DFT results

ZrCl4 adsorption on GaN(10-10) bearing Ga–OH and N–H terminations, one per top atom, molecular adsorption, coverage 1.01 nm⁻² by RPBE-D3//r²SCAN+rVV10 (remark: not checked against measurements) -> adsorption energy, defined as E(adsorbate/surface) − E(surface) − E(free adsorbate) -2.02 eV
adsorbed Si2H6 on the Si-terminated (10-12) surface of TaSi2 at a preadsorbed Si coverage of 11.8 atoms nm⁻², in-plane cell area 1.53 nm² by optB88-vdW//rev-vdW-DF2 (remark: the same calculation in rev-vdW-DF2 missed its lab check on clean surfaces) -> energy of adsorption (negative = exothermic) -0.56 eV